| crystal | space group | system | method | remark | result |
|---|---|---|---|---|---|
| Co₂NiTa | P4/mmm | - | DFT (PBEsol) | - | C12 175.8 GPa; C13 202.4 GPa; C33 381.9 GPa; C44 176.6 GPa; largest single-site spin moment (m_max) 0.398 μ_B; Poisson's ratio (Voigt–Reuss–Hill average) 0.273 |
| Mg₂O₆ScW | R3 | - | r²SCAN+D3(BJ)-ATM | - | mean atomic volume 10.8 Å^3/atom |
| ordered HgGe₀.₅Si₀.₅Sb₂ | I-4 | - | DFT (r2SCAN) | - | formation energy per atom 0.09 eV atom⁻¹ |
| half-Heusler MgPtSb | - | -0.5% biaxial strain in the (110) plane | hybrid DFT (HSE06) | - | calculated energy band gap 0.00 eV |
| SnTi | P6₃/mmc | - | SOGGA | doubtful: it relaxed to a cell whose proportions differ from the given one's by over 8% | lowest optical-branch frequency at the BZ center (negative for an imaginary mode) 117.7 cm^-1 |
| AgAl₄ | R-3m | on the lattice of CoAl4 | DFT-LDA | - | density of states N(E) averaged over approximately EF ± 0.2 eV 0.315 states/eV per atom |
| Au3Cu5 | Cmmm | at 12 GPa | EAM (force field) | - | lowest optical-branch frequency at the BZ center (negative for an imaginary mode) 60.82 cm^-1 |
| Mo₃PtTi₄ | Pmmm | - | DFT (r2SCAN) | - | formation energy per atom -0.36 eV atom⁻¹ |
| RuNi3 | I4/mmm | - | DFT (PBEsol) | - | lowest optical-branch frequency at the BZ center (negative for an imaginary mode) 203.2 cm^-1 |
| BiScZr | I4/mmm | - | DFT-LDA | - | density of states N(E) averaged over approximately EF ± 0.2 eV 1.079 states/eV per atom |
| CaMg6Y | P-6m2 | - | r²SCAN-L | - | density of states N(E) averaged over approximately EF ± 0.2 eV 0.732 states/eV per atom |
| SSc₄ | R-3m | at 0.5 GPa | hybrid DFT (HSE06) | without LO-TO splitting | highest phonon wavenumber at q = 0 (without LO–TO splitting) 343 cm^-1 |
| SrLaAu2P2 | P-3m1 | - | DFT (PBEsol) | - | density of states N(E) averaged over approximately EF ± 0.2 eV 0.369 states/eV per atom |
| NiAs-type MgTe | P63/mmc | - | DFT (PBEsol) | - | lowest optical-branch frequency at the BZ center (negative for an imaginary mode) 93.52 cm^-1; average ε∞ 9.070; n∞ (orientational average) 3.012 |
| Cu₃Sn₄ | C2/m | on the lattice of Au3Sn4 | DFT (r2SCAN) | - | lowest optical-branch frequency at the BZ center (negative for an imaginary mode) 38.24 cm^-1 |
| AuBr₃Cs₂Rb₂ | Cmmm | - | PET-OMat-S (machine-learned potential) | - | G_VRH 5.33 GPa; Hill-averaged Young's modulus 13.67 GPa; highest Gamma-point phonon wavenumber of the calculated cell 83.19 cm^-1; mixing energy relative to Cs₄AuBr₃ and Rb₄AuBr₃ in the Cmmm structure 7.349 meV atom⁻¹; Poisson's ratio (Voigt–Reuss–Hill average) 0.282; longitudinal wave speed cL in a polycrystal 2.144 km/s |
| SiGe3C4 | P-43m | - | DFT (r2SCAN) | - | formation energy per atom 0.15 eV atom⁻¹ |
| Mo₂V₅ | I4/mmm | at 5 GPa | TPSS | - | density of states N(E) averaged over approximately EF ± 0.2 eV 1.182 states/eV per atom |
| AlAsB₃P₃ | Pm | - | DFT (r2SCAN) | without LO-TO splitting | highest phonon wavenumber at q = 0 (without LO–TO splitting) 762 cm^-1 |
| AlRhTaZn | F-43m | - | hybrid DFT (HSE06) | - | calculated energy band gap 0.00 eV |
| BPSi₂ | I-42d | at 8 GPa | PET-MAD-S 1.6 (machine-learned potential) | without LO-TO splitting | highest phonon wavenumber at q = 0 (without LO–TO splitting) 804 cm^-1 |
| La₂O₆SnSr | R3 | - | DFT (r2SCAN) | - | mean atomic volume 15.7 Å^3/atom |
| Cs₂H₆InNa | Fm-3m | - | GW (G0W0@HSE06) | - | calculated energy band gap 3.43 eV |
| I₅LiSn₂ | C2 | - | HSE12s+SOC | - | calculated minimum direct band gap 1.731 eV |